Simulation summary

T-phase (P42/nmc) HfO<sub>2</sub> (101) film with 6 layers of metal ions and vacuum on both sides, 3.6 × 3.6 × 5.2 Å cell setting, bare surfaces, 2 Hf replaced by Sm in the 2nd cation layer and 1 O removed from the slab per 45 Å² cell by r2SCAN+rVV10 (remark: not checked against measurements; the doped film is only metastable) => mean effective coordination number of Sm 7.6, mean bond length of Sm 2.364 Å, mean Bader charge of Sm 2.15 e, shortest distance from Sm to Sm 3.58 Å, shortest distance from Sm to O vacancy 4.01 Å, mean change in the bond vectors far from the dopants 0.04 Å